First-principles data

Au4CuSn3 in No. 187 by r²SCAN -> DOS within ~0.4 eV of EF 0.372 states/eV per atom
Sn3Ti5 in No. 193, arsenic-for-tin substitution, 16.7% As substitution by HSE06 -> DOS within ~0.4 eV of EF 0.542 states/eV per atom
NbMoSn4 in I4/mcm by HSE06 -> DOS within ~0.4 eV of EF 0.450 states/eV per atom
GePd5Sn in No. 123, cadmium-for-tin substitution, 1 of 4 replaced by r²SCAN -> DOS within ~0.4 eV of EF 0.236 states/eV per atom
Se3Ti2 in No. 148, tin-for-titanium substitution (site 3 of 3), 25% Sn substitution by HSE06 (remark: doubtful: the average over energy may be far from the value at the Fermi level itself, and can even change the other way) -> DOS within ~0.4 eV of EF 0.249 states/eV per atom
Cr3Si-type NiV3, lead-for-vanadium substitution, 1 of 24 replaced by N12 -> DOS within ~0.4 eV of EF 1.307 states/eV per atom
In5Ti2 in No. 127 by HSE03 -> DOS within ~0.4 eV of EF 0.539 states/eV per atom
Au3CuNi2Sn6 in No. 164, neutral gold-on-tin antisite defect (site 3 of 3), supercell of 36 atoms by GGA-PBEsol -> DOS within ~0.4 eV of EF 0.402 states/eV per atom
SrTiSn3 in P63/mmc by r²SCAN -> DOS within ~0.4 eV of EF 0.594 states/eV per atom
Zn2Ge2TeSe in Pm by LDA -> DOS within ~0.4 eV of EF 0.363 states/eV per atom, ΔH_mix relative to ZnGeTe (P3m1) and ZnGeSe (P3m1) 10.35 meV/atom
C7Mo3Nb2W2 in No. 156, silver-for-molybdenum substitution (site 2 of 3), 11.1% Ag substitution by HSEsol -> DOS within ~0.4 eV of EF 0.259 states/eV per atom
NiSi3Sr2 in No. 25, neutral silicon-on-nickel antisite defect, supercell of 24 atoms by AM05 -> DOS within ~0.4 eV of EF 0.447 states/eV per atom
Ir3Zr5 in No. 193 by HSE06 -> DOS within ~0.4 eV of EF 0.716 states/eV per atom
BCo6Sc2 in No. 225 by r²SCAN+rVV10 -> DOS within ~0.4 eV of EF 0.955 states/eV per atom
FeGe2Hf6 in No. 157, neutral vacant hafnium site (14-fold site), supercell of 27 atoms by r²SCAN+rVV10 -> DOS within ~0.4 eV of EF 0.814 states/eV per atom
A15 CoV3 by rSCAN -> DOS within ~0.4 eV of EF 0.951 states/eV per atom